Formula & Space group & System & Functional & Result \\
\hline
Ba3(PSe4)(PO4) & P-1 & at 300 K & r²SCAN & a-axis κph within one 100 nm crystallite 0.40 W/(m K); intragrain lattice thermal conductivity along b for a grain size of 100 nm 0.48 W/(m K); κL ∥ c (within one 100 nm grain) 0.32 W/(m K) \\
CdSnF6 & R-3 & at 300 K & r²SCAN & phonon frequency below which 50% of the heat is carried for a grain size of 100 nm 42 cm⁻¹; phonon frequency below which 90% of the heat is carried for a grain size of 100 nm 165 cm⁻¹ \\
W2CaO6 & C2/m & at 600 K & r2SCAN+U & median vg of heat-carrying phonons along the κ_max direction 2.1 km/s; median relaxation time τ of the heat carriers in the direction of maximum thermal conductivity 4.1 ps \\
TiBaO3 & P21/m & electron transport & HSE06+SOC & thermoelectric power (TEP) at 300 K with doping of 1e+18 per cubic centimetre -444 μV/K; thermoelectric power (TEP) at 300 K with doping of 1e+19 per cubic centimetre -250 μV/K; thermoelectric power (TEP) at 300 K with doping of 1e+20 per cubic centimetre -96 μV/K; thermoelectric power (TEP) at 300 K with doping of 1e+21 per cubic centimetre -58 μV/K \\